α-cristobalite SiO2(101) with 4.9 Q3 silanols (single Si-OH) per nm², reaction O-H* + CoCp(CO)2 → O-Co(CO)2* + CpH (first ligand exchange), 1.63 nm² cell | r²SCAN+rVV10 (remark: not checked against measurements) | adsorption energy before reaction (negative if bound): -0.78 eV | reaction energy (from the separated reactants to the separated products): 1.43 eV | reaction energy (from the separated reactants to the separated products, at the best site found): 0.96 eV | reaction energy (from the separated reactants to the adsorbed products, before desorption): 0.35 eV | desorption energy of the gaseous product: 1.07 eV
one Br atom on free-standing monolayer h-BN with a single B vacancy whose 3 rim atoms are replaced by O, where it lands | HSE06-D3(BJ) on r²SCAN+rVV10 geometries | net spin moment: 1 μB | calculated gap between the filled and empty levels at Γ (in a periodic sheet of 71 atoms): 1.84 eV